Formula & System & Method & Remark & Screening part of the defect-induced Si 2p core-level shift (same atom, with vs. without the defect) [eV] \\
\hline
SiO₂ on (001)-oriented Si₀.₇₅Ge₀.₂₅ strained to match the silicon lattice & Si atom (bonded to 3 Si at 2.34 to 2.44 Å; 2.1 Å from the defect's centre; 4.9 Å into the Si0.75Ge0.25 from the interface) at a Ge vacancy (charge -2; 6.3 Å into the Si0.75Ge0.25 from the interface) in a stack & PBEsol ΔSCF on HSE06 geometries & atoms' shifts narrowly missed their lab check; one small model of the interface; the alloy is an ordered stand-in; the frozen core made Si's shifts 12% too large in test molecules & -0.23 \\